Calculated properties

Formula & Space group & System & experiment & Functional & Remark & n & Birefringence \\
\hline
rock-salt potassium bromide & Fm$\bar{3}$m, No. 225 & - & refractive index 1.53 (infrared window) & revPBE & of the electrons alone, at long wavelengths & 1.54 & 0.000 \\
layered perovskite neodymium dititanate & - & - & - & RPBE & of the electrons alone, at long wavelengths & 2.30 & 0.138 \\
CaF2 & Fm-3m & - & refractive index 1.434 (average index); CaF2 (Fm-3m): size of the birefringence 0.0025 (evaporated film, from columnar microstructure, optic axis normal to film) & PBEsol & of the electrons alone, at long wavelengths & 1.52 & 0.000 \\
wulfenite (lead molybdenum oxide) & - & - & refractive index 2.26 (at 633 nm), size of the birefringence 0.12 (wulfenite, single crystal, at 589 nm) & HSEsol & of the electrons alone, at long wavelengths & 2.17 & 0.0797 \\
NaCl-type potassium iodide & - & - & refractive index 1.677 (rock-salt) & B3LYP & of the electrons alone, at long wavelengths & 1.61 & 0.000 \\
ZnCr2O4 & Fd-3m & - & - & PBE & of the electrons alone, at long wavelengths & 2.46 & 0.000 \\
dolomite (calcium magnesium dicarbonate) & - & - & refractive index 1.622 (dolomite, single crystal, at 589 nm, mean of principal indices), size of the birefringence 0.18 (dolomite, single crystal) & B3LYP & of the electrons alone, at long wavelengths & 1.60 & 0.164 \\
aluminium arsenide (AlAs) & - & r²SCAN-relaxed geometry & refractive index 3.2 (300 K) & HSE06 & on the structure from r²SCAN, of the electrons alone, at long wavelengths & 2.86 & 0.000 \\